First-principles data

KAlMo2O8 (P-3m1), +2.4% biaxial strain in the (0001) plane, other dimensions held | LDA (remark: doubtful) | CBM effective mass: 3.18 m₀
HgZnTe2 (P3m1) | PBE (remark: without LO-TO splitting) | top zone-centre optical mode: 186 1/cm